DFT results

MACE-MPA-0 (machine-learned potential) gives Pt2Ir(001) in #71 (film thickness 4.2 Å) a specific surface energy of 2.0 J/m^2.